When Sr2Pt4BiAs3 (P-4m2) is calculated with DFT-r2SCAN, the colour CIELAB (L*) is 74, the colour CIELAB (a*) is 0.00, the colour CIELAB (b*) is 12 and the colour CIELAB (C*) is 12.
When Ba7Nb(BO3)6 (R-3) is calculated with DFT-r2SCAN, the field gradient Vzz (Nb) is -12.0 ×10²¹ V/m², the field gradient's asymmetry (Nb) is 0.00, the quadrupole coupling size (Nb) is 93.0 MHz, the highest NQR line (Nb) is 15.5 MHz, the field gradient Vzz (B) is 2.58 ×10²¹ V/m² and the field gradient's asymmetry (B) is 0.38.